{"formula": "α-quartz germanium(IV) oxide", "case": "H interstitial defect complexed with F on the O site, charge 0, C1 symmetry, local vibrational mode: the 2nd highest of 3, mainly a stretch of Ge-F, in a phonon gap", "xc": "r²SCAN", "fraction of the mode's kinetic energy localized on the defect's F atom": 0.67, "mode KE fraction on one Ge (1.74 Å from defect F)": 0.18, "fraction of the mode's kinetic energy localized on the defect's H atom": 0.08, "vibration angle of the defect's F atom with respect to the c-axis [°]": 57}